First-principles data

| Formula | Space group | Theory | Result |
|---|---|---|---|
| Li3Tb2DyS6 | C2/m, no. 12 | r²SCAN | me* 0.47 m_0 |
| CaCo5P3 | Cmcm, no. 63 | r²SCAN | Bader partial charge averaged over Ca sites 1.42 e; Bader partial charge averaged over Co sites 0.11 e; Bader partial charge averaged over P sites -0.65 e |
| KMgPuBr6 | P-31c, no. 163 | r2SCAN+U | average volume per atom 35.6 A^3/atom |
| Ba2NdNbO6 (barium neodymium niobate) | Fm-3m, no. 225 | r2SCAN shifted to the HSE06 gap | direct absorption edge (α = 10 μm⁻¹) 5.41 eV; direct contribution to the absorption coefficient at 589 nm 0.00 per μm; maximum theoretical PV efficiency for a 0.5-micrometer-thick absorber (direct absorption only) 0.0 % |
| Hf4CoNi | I422, no. 97 | r²SCAN | DOS at the Fermi level (SOC included) 0.66 per eV per atom; E_coh (SOC) 5.81 eV atom⁻¹ |
| La3Pt4Zn2 | C2/m | r²SCAN | electron occupation of the 3d subshell per zinc atom 10; DOS-weighted average of E − EF over occupied Zn 3d states -7.38 eV |
| NaTlZn2Br6 | C2/c | r2SCAN+rVV10 | electric field gradient Vzz at Na -0.89 ×10²¹ V/m²; ηQ(Na) 0.01; magnitude of e²qQ/h at the Na site 2.25 MHz; position of the highest-frequency peak in the sodium NQR spectrum 1.12 MHz; electric field gradient Vzz at Tl 7.25 ×10²¹ V/m²; ηQ(Tl) 0.61 |
| La5AlSi2O13 | Pm, no. 6 | r²SCAN | me* at 20° from a 20 m_0; electron effective mass along b 26 m_0; conduction-band effective mass at 20° from the normal to the (001) plane 27 m_0 |